DFT results

With HSE06, we obtain for Mn_Co in TaCoNiSi₃ in R3m (sublattice concentration 1/4) (remark: doubtful: it includes the strain energy of another functional's geometry) a substitution energy of 2.01 eV.
With rVV10, we obtain for P_Sb in Bi₃SbS₂Te₄ in Pm (sublattice concentration 1/4) a substitution energy of 0.72 eV.
With PBEsol, we obtain for Ru_Ir in SrLaIr₂Ga₂ in P3̄m1 (sublattice concentration 1/8) a substitution energy of 0.99 eV.
Calculations on S_O (site 2 of 3) in CsLi₂H₃O₃ in P2₁/m (sublattice concentration 1/12) with PBEsol yield a substitution energy of 2.18 eV.
With r²SCAN+D3(BJ), we obtain for a sheet of BiRhBr₆ in C2 (thickness 1 layer) (remark: doubtful) a hole mass (harmonic mean over directions) of 5.708 m_e.
Calculations on a neutral Mg interstitial in Mg2RhBiO6 in R3 (40-atom cell) with mTASK yield a theoretical widest gap near the Fermi level of 1.575 eV and a theoretical gap between filled and empty levels of 0.000 eV.
Calculations on Sn₂GeSSe₅ in Cm with HSE06+D3(BJ) (remark: doubtful: it includes the strain energy of another functional's geometry) yield an energy of mixing from Sn3SSe5 and Ge3SSe5 in the P31m structure of 14.59 meV/atom.
Calculations on Sr₂CdO₃ in Immm with PBEsol yield a shear modulus (Hill average) of 40.46 GPa, a Young's modulus (Hill average) of 105.6 GPa, a Poisson's ratio (Hill average) of 0.305, a longitudinal speed of sound in a polycrystal of 4.992 km/s, a transverse speed of sound in a polycrystal of 2.643 km/s and an elastic Debye temperature of 348.8 K.
Calculations on the AuAsTe(100) surface in C2/m (t_film = 11.9 Å) with WC yield a work function of 4.58 eV.
With HSE06, we obtain for Cl_O in Bi₃Se₃O in P6₃/m (sublattice concentration 1/4) (remark: doubtful) a density of states within about 0.4 eV of the Fermi level of 0.254 states/eV per atom.
With AM05, we obtain for Al_Ge (site 1 of 3) in Ge₅Si₇ in P2 (sublattice concentration 1/10) (remark: doubtful: it includes the strain energy of another functional's geometry) a substitution energy of 0.80 eV.
With HSE06, we obtain for Mg₂ZnS₂Se in Cmc2₁ a theoretical band gap of 3.86 eV.
With PBEsol, we obtain for Co_Pd in ScPdAg in I4mm (sublattice concentration 1/9) a substitution energy of 1.79 eV.
With PBEsol, we obtain for the Hf₃Zr₂Ti₂N₇(100) surface in C2/m (t_film = 9.8 Å) a density of states within about 0.2 eV of the Fermi level of 0.390 states/eV per atom.
Calculations on Hf₂NbZr₃GeSi₂ in Amm2 with PET-MAD-S 1.6 (machine-learned potential) yield a shear modulus (Hill average) of 64.79 GPa, a Young's modulus (Hill average) of 165.2 GPa, a highest zone-centre vibration of the computed cell of 359.2 cm⁻¹, a Poisson's ratio (Hill average) of 0.275, a longitudinal speed of sound in a polycrystal of 5.032 km/s and a transverse speed of sound in a polycrystal of 2.805 km/s.
Calculations on the V₅Cr₄Zn(101) surface in P4/mmm (t_film = 11.4 Å) with optPBE-vdW (remark: doubtful: it includes the strain energy of another functional's geometry) yield a surface energy of 2.88 J/m².
With HSE06+D3(BJ), we obtain for a sheet of Hf3SnS8 in P2/m (2 layers) an electron affinity of 5.49 eV.
Calculations on Mg_Ir (site 1 of 2) in TaIr in Pmma (sublattice concentration 1/12) with PBEsol yield a density of states within about 0.4 eV of the Fermi level of 0.772 states/eV per atom.
Calculations on Hf₆In₂N in Fm3̄m with PBEsol yield a bulk modulus of 138 GPa.
Calculations on Mg5STe4 in I-4m2 with r2SCAN yield a hole mass (harmonic mean over directions) of 0.530 m_e.
With HSE06, we obtain for MgPdF₆ in R3̄ a theoretical band gap of 4.17 eV.
With mBEEF, we obtain for Ni5AlSeS in Cmcm (remark: doubtful: it includes the strain energy of another functional's geometry) an energy of formation of -0.47 eV per atom.
Calculations on a neutral Ga-on-Rh antisite in Ir2RhGa6 in P-3m1 (36-atom cell, from the pure elements) with HSE06 (remark: doubtful: it includes the strain energy of another functional's geometry) yield a defect formation energy of 1.69 eV.
Calculations on Ca_La⁰ (site 1 of 2) in CaLa₅S₈ in I4̄ (calculated in a cell of 28 atoms) with r2SCAN yield a mean outward shift of the defect site's first shell of neighbours of 0.002 Å and a largest shift of a host atom of 0.053 Å.